When SnMg₂Te₃ in P6₃/mmc is calculated with r2SCAN+rVV10, the E_form is -0.72 eV/atom.
We ran r2SCANh on NbAlN₂ in P6₃/mmc and found that its cell volume per atom is 9.4 A^3/atom.